Computed values

compound; symmetry; theory; net magnetic moment μ [μB/atom]
SrBi₄Cu₃O₁₂; Im3̄; DFT-r2SCAN; 0.0